Ga4Se3S, Cd substituting for Ga (site 4 of 4) in a sheet, 1 in 16 | PBEsol | energy of substitution: 1.34 eV
Hf2Ti2NbN5 [R3m], Sb substituting for Nb, 1 in 4 | r²SCAN | electronic density of states near the Fermi level (within about 0.4 eV): 0.378 states/eV per atom